tetragonal KCmMo₂O₈ in I4̄, tetragonal
functional: r²SCAN
energy separation to the next valence band of the same spin: 0.03 eV